compound, symmetry, system, functional, remark, result
monoclinic ZrO2, P21/c, "Hf on Zr's site next to interstitial O, charge -1, spin 1/2, about C1 symmetry, nucleus: O with 3 Zr at 2.05 to 2.16 Å, 2.51 Å from the atom with the most spin", r²SCAN on HSE06 geometries, this charge is never the stable one, integrated spin magnetization in the atom's Voronoi volume 0.039 electrons
reaction ScCp3* → ScCp2* + (Cp)* on Al/Sc-terminated Al3Sc(111) precovered with 3.4 C2H5 per nm², -, 2.03 nm² cell, RPBE//rev-vdW-DF2, "the layer rearranges into a higher form than its reference, and a lower one may exist; only an estimate, as no saddle converged; the reactant is unbound in this method, so this means little", reaction barrier measured from the adsorbed reactant 0.30 eV
hexagonal BN, -, "O_N-C_N complex, at the measured lattice, charge +1, spin 1/2, about Cs symmetry, nucleus: N with 3 B at 1.43 to 1.46 Å, 2.53 Å from the atom with the most spin", DD-PBE0 on HSE06 geometries, -, isotropic hyperfine parameter A_iso of ¹⁴N 0.77 MHz; nitrogen-14 anisotropic hyperfine parameter (A∥ − a)/2 1.42 MHz; C_Q(¹⁴N) -0.38 MHz; integrated spin magnetization in the atom's Voronoi volume 0.027 electrons
H2 adsorbed on Si-terminated Mo3Si(110) precovered with 8.9 Cl per nm², -, 1.35 nm² cell, rev-vdW-DF2, this method missed its lab check on clean surfaces, "surface binding energy of the adsorbate, E_b (negative if bound) -0.05 eV"